Computed values

Crystal & Symmetry & Case & Method & Remark & Result \\
\hline
Co3CuIn4 & No. 156 & - & r²SCAN+rVV10 & - & unit cell dimension a 3.049 Å; ρ_calc 8.276 g cm⁻³; ⟨d_NN⟩ 2.612 Å \\
TlLaIn2Cl6 & R3 & - & PBEsol & doubtful & volume 34.2 Å^3/atom \\
CoIn2TiO6 & No. 146 & (0001) biaxial strain, ε = +1.5% & PBEsol & - & largest atomic spin magnetic moment 2.524 μ_B; strain energy per atom 4.833 meV/atom; mean in-plane stress σ_∥ (positive = tensile) 4.757 GPa \\
MgIr2Ga2 & No. 127 & P = 6 GPa & WC & - & average DOS within approximately ±0.2 eV of the Fermi level 0.243 states/eV per atom \\
Ag2CdSiSe2Te2 & No. 42 & - & PET-OMAD-S (machine-learned potential) & without LO-TO splitting & maximum zone-center phonon frequency (no LO-TO splitting) 368 1/cm \\
Ba2Cu2PAs & P-6m2 & -3% biaxial strain in the (10-10) plane & r2SCAN & doubtful & strain energy per atom 18.64 meV/atom \\
OsAsP & No. 10 & - & B1WC & - & calculated minimum vertical band gap 1.787 eV \\
Ga2Te5 & I4/m & +1% uniaxial strain along [100] & LDA & doubtful & orientationally averaged effective hole mass (harmonic average) 0.456 m0 \\